Computed values

- SnIrRuTi [No. 119], Ru_Ti^0 center, 32-site supercell: r2SCAN average outward movement of the atoms coordinating the defect site -0.020 angstrom, max. displacement of host atoms 0.171 angstrom
- Al6CuTi7 [No. 10], Va_Ti^0 center (site 2 of 4), 28-site supercell: r2SCAN average outward movement of the atoms coordinating the defect site -0.018 angstrom, max. displacement of host atoms 0.088 angstrom
- RuMnV6 [No. 38], neutral vanadium-on-Ru antisite defect, 32-site supercell: r2SCAN average outward movement of the atoms coordinating the defect site -0.004 angstrom, max. displacement of host atoms 0.024 angstrom
- GaAl3N4 [Cc], neutral Al vacancy (site 2 of 3), 32-atom cell: r2SCAN average outward movement of the atoms coordinating the defect site 0.226 angstrom, max. displacement of host atoms 0.271 angstrom
- Zn4Cd3O7 [No. 160], Va_Zn^0 center (site 3 of 4), 42-site supercell: r2SCAN average outward movement of the atoms coordinating the defect site 0.475 angstrom, max. displacement of host atoms 0.579 angstrom
- Ga5P3As2 [Imm2], neutral Ga vacancy (next to 3 As and 1 P), 50-atom cell: r2SCAN average outward movement of the atoms coordinating the defect site -0.224 angstrom, max. displacement of host atoms 0.284 angstrom
- Hf3Al2Sr3O12 [No. 146], Hf_Al^0 center (site 2 of 2), 40-site supercell: r2SCAN average outward movement of the atoms coordinating the defect site 0.114 angstrom, max. displacement of host atoms 0.162 angstrom
- In4AlP4Sb [Cm], neutral In vacancy (site 2 of 4), 30-atom cell: r2SCAN average outward movement of the atoms coordinating the defect site -0.168 angstrom, max. displacement of host atoms 0.323 angstrom
- Zn6HgTe7 [No. 1], Zn_Te^0 center (site 6 of 7), 28-site supercell: r2SCAN average outward movement of the atoms coordinating the defect site -0.221 angstrom, max. displacement of host atoms 1.302 angstrom
- V2MoFe [P4/mmm], neutral Mo-on-V antisite, 32-atom cell: r2SCAN average outward movement of the atoms coordinating the defect site 0.023 angstrom, max. displacement of host atoms 0.026 angstrom
- AgPt9V2 [No. 123], Va_Pt^0 center (site 3 of 4), 24-site supercell: r2SCAN average outward movement of the atoms coordinating the defect site -0.060 angstrom, max. displacement of host atoms 0.100 angstrom
- Nb2Ti2CN3 [No. 123], N_C^0 center, 32-site supercell: r2SCAN average outward movement of the atoms coordinating the defect site 0.029 angstrom, max. displacement of host atoms 0.059 angstrom
- GaIn5N5Sb [No. 156], Va_N^0 center (site 2 of 5), 36-site supercell: r2SCAN average outward movement of the atoms coordinating the defect site -0.093 angstrom, max. displacement of host atoms 0.268 angstrom
- AgAu3Cs4 [No. 25], Va_Cs^0 center (next to 7 Au), 32-site supercell: r2SCAN average outward movement of the atoms coordinating the defect site 0.128 angstrom, max. displacement of host atoms 0.386 angstrom
- NiMg11Sr [No. 12], Mg_Ni^0 center, 52-site supercell: r2SCAN average outward movement of the atoms coordinating the defect site 0.155 angstrom, max. displacement of host atoms 0.213 angstrom
- AuPd6Ba2B [No. 166], Va_B^0 center, 40-site supercell: r2SCAN average outward movement of the atoms coordinating the defect site -0.064 angstrom, max. displacement of host atoms 0.093 angstrom
- Ga3PAs2 [Pm], neutral As vacancy (site 1 of 4), 24-atom cell: r2SCAN average outward movement of the atoms coordinating the defect site -0.118 angstrom, max. displacement of host atoms 0.377 angstrom
- Mn2ZrLiSe6 [No. 164], Se_Mn^0 center, 30-site supercell: r2SCAN+rVV10 average outward movement of the atoms coordinating the defect site 0.091 angstrom, max. displacement of host atoms 0.105 angstrom
- NbTa2Sb [No. 131], Va_Sb^0 center, 32-site supercell: r2SCAN average outward movement of the atoms coordinating the defect site -0.032 angstrom, max. displacement of host atoms 0.051 angstrom
- Ga3In2BAs6 [No. 25], Va_As^0 center (site 2 of 6), 24-site supercell: r2SCAN average outward movement of the atoms coordinating the defect site -0.193 angstrom, max. displacement of host atoms 1.187 angstrom
- GaInNb4B2 [No. 187], Va_B^0 center, 32-site supercell: r2SCAN average outward movement of the atoms coordinating the defect site -0.002 angstrom, max. displacement of host atoms 0.033 angstrom
- Y4SiSe3 [No. 139], Va_Se^0 center (site 2 of 2), 32-site supercell: r2SCAN average outward movement of the atoms coordinating the defect site -0.011 angstrom, max. displacement of host atoms 0.045 angstrom
- Ga3Pt4MnCa2 [No. 115], Ga_Pt^0 center (site 1 of 3), 30-site supercell: r2SCAN average outward movement of the atoms coordinating the defect site 0.037 angstrom, max. displacement of host atoms 0.047 angstrom
- La3CaSe4 [No. 221], Se_Ca^0 center, 32-site supercell: r2SCAN average outward movement of the atoms coordinating the defect site 0.249 angstrom, max. displacement of host atoms 0.591 angstrom